Computed values

1. gas-phase oxidative addition MoHCp(CO)2 + SiH2Cl2 → MoH2(SiHCl2)Cp(CO)2: ωB97X-D3(BJ) Mo partial charge in the first reactant (Hirshfeld scheme) 0.36 e, r(Si-H) for the reacting bond of reactant 2 1.47 Å, Si–H Mayer bond order in the second reactant (reacting bond) 0.94, Hirshfeld charge of the silicon atom in the second reactant 0.35 e